Calculated properties

Q: What does r2SCAN+SOC give for Al4Pt5Cu3Ru2 [#38] (remark: doubtful: it includes the strain energy of another functional's geometry)?
A: The enthalpy of mixing ΔH_mix from the I4mm end members RuCu4Al2 and RuPt4Al2 is -131.8 meV/atom.